Simulation summary

Task: estimate the r²SCAN result for InPuF6 (Fm-3m).
Answer: ΔE_hull 97 meV per atom, cohesion energy 4.77 eV per atom and mass per unit volume 4.72 g cm⁻³